Simulation summary

* orthorhombic NaSiB6 in Cmce: r2SCAN+rVV10 density 2.59 g/cm³, energy above competing phases 10 meV/atom, cohesive energy 5.55 eV/atom